Calculated properties

## VV⁰ in 3C-SiC with side C+C at (+2, +2, +2)% strain
Our DFT code (r2SCAN) results
zero-phonon line: 1.196 eV
Huang–Rhys S factor: 2.71
Stark dipole (z component): -3.60 D

## 3C-SiC:OV⁰ [cap: 3 × Ge, strain (%): (+1, +1, +1.2)]
VASP (PBE, k-mesh) results
zero-phonon line: 0.9649 eV
Huang–Rhys S factor: 1.04
radiative decay time: 86.4 ns